DFT results

With r²SCAN, we obtain for Ba₂₄HfMo₇O₄₈ (P1) a modulus of elasticity in shear of 37 GPa and an E-modulus of 99 GPa.
With r²SCAN, we obtain for lanarkite-type Pb₂MoO₅ a modulus of elasticity in shear of 16 GPa and an E-modulus of 42 GPa.
Calculations on GdBiV₂O₈ (I4̄m2) with r2SCAN+U yield a modulus of elasticity in shear of 43 GPa and an E-modulus of 116 GPa.
Calculations on DyCu₂Ga₂ (P4/nmm) with r²SCAN yield a modulus of elasticity in shear of 40 GPa and an E-modulus of 106 GPa.
With r2SCAN+D4, we obtain for Zr₂PTe₂ (R3̄m) a modulus of elasticity in shear of 27 GPa and an E-modulus of 67 GPa.
With r²SCAN, we obtain for PdIrO₄ (P2/m) a modulus of elasticity in shear of 94 GPa and an E-modulus of 244 GPa.
With r²SCAN, we obtain for ReIrGa₂ (Fm3̄m) a modulus of elasticity in shear of 83 GPa and an E-modulus of 224 GPa.
With r2SCAN+rVV10, we obtain for La₂RuIn₈ (P4/mmm) a modulus of elasticity in shear of 43 GPa and an E-modulus of 106 GPa.
Calculations on Sc₁₆MnAl₄₇ (I4/mmm) with r²SCAN yield a modulus of elasticity in shear of 81 GPa and an E-modulus of 188 GPa.
With r²SCAN, we obtain for Cd₃ReO₆ (P2₁/c) a modulus of elasticity in shear of 48 GPa and an E-modulus of 130 GPa.
Calculations on MnP-type MoAs with PBEsol yield a modulus of elasticity in shear of 91 GPa and an E-modulus of 236 GPa.
With r²SCAN, we obtain for Ca₇SiN₆ (Pbcn) a modulus of elasticity in shear of 59 GPa and an E-modulus of 145 GPa.